optB88-vdW predicts that rock salt BaSe (at 6 GPa) has a conduction-band effective mass of 0.34 m0.